{"compound": "CsKSnS3", "space_group": "#12", "method": "r²SCAN+rVV10", "number of 5p electrons per tin atom in filled states": 2.0, "number of 3p electrons per sulfur atom in filled states": 4.9, "occupied S 3p band center relative to the valence band maximum [eV]": -1.22}
{"compound": "Ca4Ni3CoSi8O24", "space_group": "#3", "method": "r²SCAN+U", "bulk modulus divided by modulus of rigidity": 1.82, "compressional wave velocity [km/s]": 7.52, "transverse elastic wave velocity vt [km/s]": 4.23, "mean sound speed [km/s]": 4.71, "Debye characteristic temperature [K]": 631, "κph,min [W/mK]": 1.8}